r2SCAN+rVV10 run on Pbcn-HfO2 containing 6.25 at.% Ta (cation basis) and 3.12 at.% N (anion basis), zero external stress, random alloy modelled by one Hf30Ta2O62N2 SQS (remark: not checked against measurements) finished: calculated Eg (counting any defect levels) = 4.20 eV
r2SCAN+rVV10 run on Al-doped rutile TiO2 with 1 Al replacing Ti and 1 interstitial H per 8 formula units, lowest-energy arrangement considered, (101) film with in-plane lattice parameters fixed to those of SnO2, SG P1 (remark: not checked against measurements; for one orientation of the dopants) finished: calculated Eg = 2.66 eV
HSE06 on r2SCAN+rVV10 geometries run on Ca4Zr3O10 in P2_1/c (remark: the Ruddlesden-Popper cell can't hold tilts that may lower it) finished: calculated Eg = 5.76 eV
HSE06 on r2SCAN+rVV10 geometries run on antipolar orthorhombic (Pbca) ZrO2 with Y on 12.5% of the cation sites, Si on 6.25% of the cation sites and compensating vacancies on 3.12% of the O sites, stress-free, one quasi-random Zr26Y4Si2O62 cell (remark: not checked against measurements) finished: calculated Eg (counting any defect levels) = 5.28 eV
HSE06 on r2SCAN+rVV10 geometries run on Ce-doped o-ZrO2 (Pca2₁) at 12.5% of the cation sites, with the dopants layered in successive adjacent cation planes perpendicular to b, Zr28Ce4O64 simulation cell under stress-free conditions, homogeneous 180° switching with the roles of the ferroelectric and spacer layers reversed finished: calculated Eg (at the transition state) = 4.02 eV
HSE06 on r2SCAN+rVV10 geometries run on anatase TiO2 with 1 Ti replaced by Mg plus 1 Mg interstitial per 16 f.u., lowest-energy atomic arrangement found, Pmm2 after optimization at zero stress (remark: not checked against measurements) finished: calculated Eg = 3.53 eV
HSE06 on r2SCAN+rVV10 geometries run on P42/nmc tetragonal HfO2, Mg on 3.12% of cation sites, compensating O vacancies on 1.56% of O sites, in-plane cell vectors of the polar phase's (111) plane scaled by +3% biaxial strain, own orientation of lowest energy, one special quasi-random Hf31MgO63 cell (remark: not checked against measurements; the tetragonal cell is distorted, and is tetragonal only on average) finished: calculated Eg (counting any defect levels) = 5.76 eV
HSE06 on r2SCAN+rVV10 geometries run on wurtzite GaN alloyed with Sc at 16.7% of the cation sites, (0001)-oriented film at -2% biaxial strain, single Ga40Sc8N48 special quasirandom structure (remark: this method missed its lab check) finished: calculated Eg (counting any defect levels) = 3.73 eV
HSE06 on r2SCAN+rVV10 geometries run on polar orthorhombic (space group No. 29) Hf0.5Zr0.5O2 with Ge on 6.25% of cation sites and uncompensated V_O on 1.56% of the O sublattice, zero external stress, random alloy modelled by one Hf15Zr15Ge2O63 SQS (remark: not checked against measurements) finished: calculated Eg (counting any defect levels) = 3.77 eV
HSE06 on r2SCAN+rVV10 geometries run on Ba-doped polar orthorhombic HfO2 (Pca2₁) with Ba on 3.12% of cation sites and charge-compensating vacancies on 1.56% of O sites, ε = +2% (biaxial), (111) film, Hf31BaO63 SQS supercell, uniform P reversal, oxygen moving across the cation planes via a Pbcm structure finished: calculated Eg (at the transition state) = 5.11 eV
HSE06 on r2SCAN+rVV10 geometries run on ZrO2, tetragonal, S.G. P42/nmc, 18.8% of cation sites occupied by Si, zero external stress, random alloy modelled by one Zr26Si6O64 SQS (remark: not checked against measurements; the tetragonal cell is distorted, and is tetragonal only on average) finished: calculated Eg (counting any defect levels) = 5.30 eV
HSE06 on r2SCAN+rVV10 geometries run on wurtzite AlN co-doped with Zn (8.33% of cation sites) and Hf (8.33% of cation sites), unstressed, one Al40Zn4Hf4N48 SQS, uniform polarity inversion across the flat-layer hexagonal state finished: calculated Eg (at the transition state) = 3.56 eV
HSE06 on r2SCAN+rVV10 geometries run on 180° DW on (31-40) in wurtzite-type BeO, IDB* inversion domain boundary, kinks every 3½ unit cells, wall step by motion of these kinks, biaxial strain of -2% normal to the c axis (remark: not checked against measurements; small changes of the gap are unreliable) finished: calculated Eg (of a single domain, on the supercell's k-mesh) = 9.96 eV, calculated Eg (with the walls, on the supercell's k-mesh) = 9.97 eV, VBM energy measured from the VBM of a single domain = -0.02 eV, conduction band minimum relative to that of a single domain = -0.01 eV
HSE06 on r2SCAN+rVV10 geometries run on Sc-doped polar orthorhombic HfO2 (Pca2₁) with Sc on 6.25% of cation sites and charge-compensating vacancies on 1.56% of O sites, (001) film with εxx = εyy = -3% in the film plane, one Hf30Sc2O63 SQS supercell, all polar units switched together via the tetragonal phase finished: calculated Eg (at the transition state) = 5.68 eV
r2SCAN+rVV10 run on P42/nmc tetragonal Hf0.25Zr0.75O2, Y on 12.5% of cation sites, compensating O vacancies on 3.12% of O sites, zero external stress, random alloy modelled by one Zr21Hf7Y4O62 SQS (remark: not checked against measurements; the tetragonal cell is distorted, and is tetragonal only on average) finished: calculated Eg (counting any defect levels) = 4.45 eV
GGA-PBEsol run on wurtzite AlN co-doped with Be (8.33% of cation sites) and Ti (8.33% of cation sites), zero external stress, random alloy modelled by one Al40Be4Ti4N48 SQS (remark: the same calculation in HSE06 missed its lab check) finished: calculated Eg (counting any defect levels) = 2.08 eV
HSE06 on r2SCAN+rVV10 geometries run on Lu-doped polar orthorhombic Hf0.5Zr0.5O2 (Pca2₁) with Lu on 18.8% of cation sites and charge-compensating vacancies on 4.69% of O sites, zero external stress, random alloy modelled by one Hf13Zr13Lu6O61 SQS (remark: not checked against measurements; the polar phase is strongly distorted) finished: calculated Eg (counting any defect levels) = 4.86 eV
HSE06 hybrid DFT run on polar orthorhombic (Pca21) Hf0.5Zr0.5O2 with La on 6.25% of the cation sites, Ga on 6.25% of the cation sites and compensating vacancies on 3.12% of the O sites, stress-free, one quasi-random Hf14Zr14La2Ga2O62 cell (remark: not checked against measurements) finished: calculated Eg (counting any defect levels) = 5.03 eV
HSE06 on r2SCAN+rVV10 geometries run on Bi-doped polar orthorhombic ZrO2 (Pca2₁) with Bi on 18.8% of cation sites and charge-compensating vacancies on 4.69% of O sites, zero external stress, single Zr26Bi6O61 SQS cell, lowest-lying free (unconstrained) switching path found, 32-f.u. cell (remark: a more distorted form of the stress-free polar phase is lower) finished: calculated Eg (at the transition state) = 3.33 eV
HSE06 on r2SCAN+rVV10 geometries run on (Al,Gd):ZrO2, tetragonal P42/nmc, 3.12% Al plus 3.12% Gd cation-site substitution with compensating vacancies on 1.56% of O sites, zero external stress, random alloy modelled by one Zr30AlGdO63 SQS (remark: not checked against measurements; 4f levels left out) finished: calculated Eg (counting any defect levels) = 5.55 eV
HSE06 on r2SCAN+rVV10 geometries run on AlN:Lu (8.33 cat%), layered hexagonal structure with the layers fixed flat, on a wurtzite-phase (0001) template at +1% epitaxial strain, single quasirandom Al44Lu4N48 supercell (remark: this method missed its lab check) finished: calculated Eg (counting any defect levels) = 4.07 eV
DD-PBE0 on r2SCAN+rVV10 geometries run on N-substituted TiO2 (rutile phase, 2 N replacing O, 1 O vacancy, 8 f.u. cell), zero-stress geometry, most favorable configuration found, SG Imm2 (remark: not checked against measurements) finished: calculated Eg = 3.03 eV
DFT-LDA run on Yb-doped monoclinic HfO2 (P21/c) with Yb on 6.25% of cation sites and charge-compensating vacancies on 1.56% of O sites, zero external stress, random alloy modelled by one Hf30Yb2O63 SQS (remark: not checked against measurements; 4f levels left out) finished: calculated Eg (counting any defect levels) = 3.52 eV
HSE06 on r2SCAN+rVV10 geometries run on polar orthorhombic (Pca21) ZrO2 with Y on 12.5% of the cation sites and compensating vacancies on 3.12% of the O sites, with the dopants filling adjacent cation planes in turn, normal to the polar phase's b axis, stress-free, Zr28Y4O62 cell, lowest unconstrained path found for polarization reversal in 32 formula units (remark: the polar phase is strongly distorted) finished: calculated Eg (at the transition state) = 5.46 eV